compound	case	functional	remark	dopant or impurity segregation energy, bulk Ru substitutional site as zero (negative if trapped) [eV]
Co impurity at the (10-13) symmetric tilt boundary with [1-210] tilt axis in hexagonal close-packed Ru	substitutional at a Ru site 2.3 Å from the GB plane, one solute per 0.67 nm²	r2SCAN	this method missed its lab check	-0.05